Pd₄NbTa in Cmmm; HSEsol; V/N: 15.4 Å^3/atom
Zn₄Cd₂S₅Te in P3; evGW0@r²SCAN; calculated band-gap energy: 2.96 eV